Computed values

When a neutral niobium-on-iron antisite (site 1 of 4) in monoclinic Fe8NbY3 (Cm, monoclinic) (36-atom simulation cell) is calculated with r2SCAN+rVV10, the density of states N(E) averaged over approximately E_F ± 0.4 eV is 0.642 states/eV per atom, the spin polarization P close to the Fermi level is -21.88 %, the total spin moment per cell is 40.65 Bohr magnetons and the largest atomic spin magnetic moment is 2.590 Bohr magnetons.